Computed values

An In atom (bonded to 5 O; to 6 O without the defect; 3.61 Å from the defect) at an O vacancy holding two H (charge 0; as two H on metals; the missing O was bonded to 2 In and 2 Zn; nearest metals Zn at 1.8 Å, Zn at 2.0 Å, In at 2.2 Å, Ga at 3.4 Å and Ga at 3.5 Å) in amorphous InGaZnO4 (cooled at 270 K/ps) was studied in HSE06 on r²SCAN geometries (remark: such values missed their lab check, which had only other elements; a learned potential made the glass; includes a lasting rearrangement of the glass), where its ¹¹⁵In nuclear quadrupole coupling constant (C_Q) equals -320 MHz.